When FeSi-type CoSi (-1.5% uniaxial deformation along [111]) is calculated with MACE-MPA-0 (machine-learned potential), the strain energy per atom is 2.724 meV/atom and the uniaxial stress (tension positive) is -5.464 GPa.
We ran GGA-PBEsol on LuScB2O6 in R-3 (+0.5% uniaxial strain along [0001]) and found that its strain energy per atom is 0.108 meV/atom and its uniaxial stress (tension positive) is 0.657 GPa.